Calculated properties

Within r²SCAN, Na2Hg(CO3)2 (R-3, rhombohedral) is found to have an electric field gradient Vzz at O of -12.5 ×10²¹ V/m², a quadrupole asymmetry parameter for oxygen of 0.94, an O quadrupolar coupling constant CQ (absolute value) of 7.76 MHz and a highest zero-field quadrupole resonance frequency of the O nuclei of 2.07 MHz.

Within r²SCAN, the W-Co-Rh compound W2Co5Rh (Amm2, orthorhombic) is found to have a bulk modulus B of 252 GPa.

Within r²SCAN, the calcium lanthanum germanide Ca7La4Ge6 (C2/m, monoclinic) is found to have a formation energy per atom of -0.71 eV per atom.

the yttrium gold aluminum silicide Y2Au5Al8Si2 (Cmmm, orthorhombic) was studied in r²SCAN, where its ρλ along the worst axis equals 31.5 ×10⁻¹⁶ Ω m².

Within r2SCAN+rVV10, CsAmS2 (R-3m) is found to have an Im ε_inter at ħω = 3 eV of 1.9 and an Im ε_inter at ħω = 5 eV of 4.1.

Within r²SCAN, the Ca-Cu-Ag compound Ca8CuAg2 (Cm, monoclinic) is found to have a plasma frequency of 2.59 eV, a Fermi velocity vF (rms) of 3.25 ×10⁵ m/s, a ρ·λ of 26.0 ×10⁻¹⁶ Ω m², a smallest intraband plasma frequency of 2.30 eV, a maximum Drude plasma frequency of 2.75 eV and an electrical resistivity times electron mean free path (ρ·λ) for transport along the best axis of 23.9 ×10⁻¹⁶ Ω m².

Within r2SCAN+rVV10, the Ba-Ca-Bi compound BaCa2Bi2 (P-3m1, trigonal) is found to have an average volume per atom of 40.1 Å³/atom.

Within r²SCAN, the cesium lithium bismuth oxide CsLi6BiO6 (R-3m, rhombohedral) is found to have an energy separation between the two highest valence bands of 0.12 eV.

NpHBr5 (C2/c, monoclinic) was studied in r2SCAN+rVV10 shifted to the HSE06 gap, where its calculated optical absorption onset relative to Eg equals 0.24 eV, its photon energy hν at the 10 per micron onset of direct absorption equals 3.52 eV, its 589 nm absorption coefficient due to k-conserving transitions equals 0.00 per μm and its photovoltaic efficiency limit of a 0.5 μm film from direct optical transitions equals 7.6 %.

the Ti-Ta-Nb compound TiTa2Nb2 (C2/m, monoclinic) was studied in r²SCAN, where its occupation n_3d per Ti atom equals 2.8, its normalized first moment of the occupied Ti 3d projected density of states about EF equals -1.22 eV, its occupation n_5d per Ta atom equals 4.0, its normalized first moment of the occupied Ta 5d projected density of states about EF equals -1.74 eV, its occupation n_4d per Nb atom equals 4.4 and its normalized first moment of the occupied Nb 4d projected density of states about EF equals -1.60 eV.

Within r²SCAN, the zirconium titanium silver oxide Zr2TiAgO (P4/mmm, tetragonal) is found to have an O quadrupolar coupling constant CQ (absolute value) of 1.11 MHz and a highest zero-field quadrupole resonance frequency of the O nuclei of 0.334 MHz.

Within r²SCAN, the Ca-Cu-Al compound CaCu4Al8 (I4/mmm, tetragonal) is found to have an Im ε_inter at ħω = 0.5 eV of 85, an Im ε_inter at ħω = 0.75 eV of 60, an Im ε_inter at ħω = 1 eV of 48, an Im ε_inter at ħω = 1.25 eV of 43, an Im ε_inter at ħω = 1.5 eV of 43 and an Im ε_inter at ħω = 2 eV of 38.

the Hf-Mo-Ni compound Hf2MoNi (Fm-3m, cubic) was studied in r²SCAN, where its Im ε_inter at ħω = 3 eV equals 13 and its Im ε_inter at ħω = 5 eV equals 13.

Within r2SCAN with spin–orbit coupling, Hg(ClO3)(OH) (Pbcm) is found to have a valence-band spin splitting of 0.00 meV, a spin-splitting coefficient αVB of 0.00 eV Å, a conduction-band spin splitting of 0.00 meV and a spin-splitting strength α in the conduction band of 0.00 eV Å.

Within r2SCAN+rVV10, Mg(XeF2)2(AsF6)2 (Pbam, orthorhombic) is found to have a distance to the convex hull of 0.0 meV atom⁻¹, an E_coh of 3.14 eV per atom, a ρ of 3.70 g/cm^3 and a SOC-corrected formation energy of -2.094 eV per atom.

Within r²SCAN, the lanthanum cobalt silver nitride La2CoAgN (P4/mmm, tetragonal) is found to have a relative change in magnetic moment per unit volumetric strain, (dM/M)/(dV/V) of 1.17 and a bulk modulus (K) of 89.8 GPa.